Calculated properties

HSE06-D3(BJ)//r2SCAN+rVV10 with a CCSD(T) cluster correction predicts that the etch step (*O)SiF2(CH3) + HF(g) → *OH + SiF3(CH3)(g) (HF breaking the last Si-O back bond) on α-cristobalite SiO2 cut along the (101) plane and hydroxylated to 4.9 Q³ Si–OH groups per nm² (simulation box with 1.63 nm² in-plane area) (remark: not checked against measurements) has an adsorption energy E_ads before reaction (negative = exothermic) of -0.54 eV, a ΔE (separated reactants → separated products) of 0.02 eV, a ΔE_rxn from isolated reactants to adsorbed products (before desorption) of -0.31 eV and an E_des of the gaseous product of 0.34 eV.